{"formula": "ordered InSb0.25P0.75", "sg": "P-43m", "case": "+2.4% equibiaxial strain in (001), other strain components zero", "xc": "GFN1-xTB (tight binding)", "strain energy Es [meV atom⁻¹]": 12.70, "average in-plane stress (tensile positive) [GPa]": 2.846}
{"formula": "Hf2Li6O7", "sg": "C2/c", "case": "+2.4% uniaxial deformation along [100]", "xc": "SevenNet-0+D3(BJ) (machine-learned potential)", "strain energy Es [meV atom⁻¹]": 3.291, "uniaxial stress σ (positive in tension) [GPa]": 4.285}